{"formula": "AuIn2", "sg": "Fm-3m", "case": "+1.5% uniaxial strain along [110], other dimensions held", "xc": "r2SCAN meta-GGA", "remark": "without LO-TO splitting", "highest-frequency Γ mode without LO–TO splitting [cm⁻¹]": 115}